crystal & space group & case & theory & remark & result \\
\hline
monoclinic hafnium(IV) oxide & No. 14 & vacancy-In pair (Vac$_{O}$–In$_{Hf}$), O site type: 3 × Hf at mean 2.08 Å, spin polarization 0 μB at q = +1 and 1 μB at q = 0 & DD-r2SCAN & one charge is never the lowest (negative U); the host also self-traps holes; such barriers missed their lab check, and real ones can be far lower & classical capture barrier from the configuration-coordinate curves (hole capture at charge 0) 1.67 eV; Marcus capture barrier (hole capture at charge 0) 1.35 eV \\
beta-Si3N4 & P63/m & interstitial O, net spin 1 μB at charge +1 and 0 μB at charge 0, in a metastable form at charge 0 & r2SCAN & from an extrapolated curve; such barriers missed their lab check, and real ones can be far lower & classical capture barrier from the configuration-coordinate curves (hole capture at charge 0) 0.09 eV; Marcus capture barrier (hole capture at charge 0) 0.10 eV \\
4H-carborundum & - & Ni at an interstitial site (Ni$_{i}$), spin state with total moment 2 μB for defect charge +2 and 1 μB for defect charge +1, metastable form of the defect at charge +1 & r2SCAN & such barriers missed their lab check, and real ones can be far lower & classical capture barrier from the configuration-coordinate curves (hole capture at charge +1) 0.05 eV; Marcus capture barrier (hole capture at charge +1) 0.04 eV \\
wurtzite gallium mononitride & No. 186 & Hg substitutional on Ga (Hg$_{Ga}$), spin state with total moment 1 μB for defect charge 0 and 0 μB for defect charge -1 & HISS & such barriers missed their lab check, and real ones can be far lower & classical capture barrier from the configuration-coordinate curves (electron capture at charge 0) 1.93 eV; Marcus capture barrier (hole capture at charge -1) 0.09 eV \\